Computed values

(11-20) KTaO$_{3}$ surface in R-3, 10.9 Å film
functional: r²SCAN
E$_{vac}$ − E$_{CBM}$: 1.8 eV

(010) Y$_{3}$Sc$_{2}$InN$_{6}$ surface in Cmmm, 7.1 Å film
functional: LDA
E$_{vac}$ − E$_{CBM}$: 2.3 eV

(110) NaTaN$_{2}$ surface in I-42d, 11.3 Å film
functional: r²SCAN
E$_{vac}$ − E$_{CBM}$: 2.6 eV

(001) RbSb$_{2}$Se$_{4}$ surface in P-1, 9.3 Å film
functional: r²SCAN+D3(BJ)-ATM
E$_{vac}$ − E$_{CBM}$: 3.3 eV

(100) SrAgTeF surface in P4/nmm, 4.3 Å film
functional: GGA-PBEsol
E$_{vac}$ − E$_{CBM}$: 3.1 eV

Ag2SiSe3 in P21/c, (010) surface, 6.9 Å film
functional: HISS+SOC
E$_{vac}$ − E$_{CBM}$: 3.7 eV

(11-20) TlAsTe$_{2}$ surface in R3m, 8.3 Å film
functional: HSE
E$_{vac}$ − E$_{CBM}$: 3.5 eV

(11-20) InGaP$_{2}$ surface in R-3m, 8.0 Å film
functional: HISS+SOC
E$_{vac}$ − E$_{CBM}$: 3.9 eV